DFT results

We ran DFT-r2SCAN on Co2GaGe [Fm-3m, #225] and found that its single-crystal elastic constant C11 is 269 GPa, its single-crystal elastic constant C12 is 139 GPa and its single-crystal elastic constant C44 is 51.8 GPa.
We ran r²SCAN+rVV10 on CuAu3Te2 [R-3m] and found that its pressure coefficient of the band gap dE_g/dP is -81.7 meV/GPa, its calculated dE_g/d ln V is 2.94 eV, its calculated aV (lowest direct gap) is 4.01 eV and its bulk modulus under hydrostatic loading is 36.0 GPa.
We ran DFT-r2SCAN on Ba2Pt3AuIn4 [P-4m2, #115] and found that its lightness in the CIE L*a*b* color space is 83, its a* coordinate in CIELAB color space is -4, its b* value is 12 and its chroma C* is 13.
When TiNi3Al2 [P4/mmm, #123] is calculated with DFT-r2SCAN, the largest magnetic moment from the spin density integrated over an atomic sphere is 0.48 μ_B.
When V2MnB2 [Immm, #71] is calculated with DFT-r2SCAN, the formation enthalpy is -0.62 eV per atom.
We ran DFT-r2SCAN on Th7Ni3 [P6_3mc, #186] and found that its rigidity modulus is 28.4 GPa, its Young's modulus E is 75.6 GPa, its Poisson's ratio (μ) is 0.33, its mass per unit volume is 11.5 g cm⁻³, its bulk modulus under hydrostatic loading is 74.5 GPa and its universal anisotropy index A^U is 0.04.
When Li3Cd2PtO6 [C2/m] is calculated with DFT-r2SCAN, the average Li Bader charge is 0.91 e, the average Cd Bader charge is 1.25 e, the average Pt Bader charge is 1.70 e and the average O Bader charge is -1.16 e.
When La6IrAg5 [Cmmm] is calculated with DFT-r2SCAN, the unscreened free-electron (Drude) plasma energy is 3.51 eV, the lowest principal unscreened plasma frequency is 3.04 eV, the lowest plasmon energy is 10.84 eV, the solar absorptance at zero transmittance is 42 %, the luminous transmittance T_lum for a 10 nm thin film is 28 % and the hyperbolic bandwidth is 0.00 eV.
When AuGaBi3 [Ima2] is calculated with r²SCAN+rVV10, the lightness in the CIE L*a*b* color space is 88, the a* coordinate in CIELAB color space is 2, the b* value is 4 and the chroma C* is 4.
When NaCaTaS4 [P21/m] is calculated with r²SCAN+rVV10, the formation enthalpy is -1.53 eV per atom.
We ran DFT-r2SCAN on TiCoB [P-62m] and found that its 450 nm reflectance is 56 %, its 550 nm reflectance is 54 %, its 633 nm reflectance is 52 % and its 650 nm reflectance is 52 %.
When SrCdGeSe4 [Ama2, #40] is calculated with DFT-HSE06, the calculated E_gap is 2.34 eV. When SrCdGeSe4 (Ama2) is measured, the band gap is 1.9 eV (orthorhombic).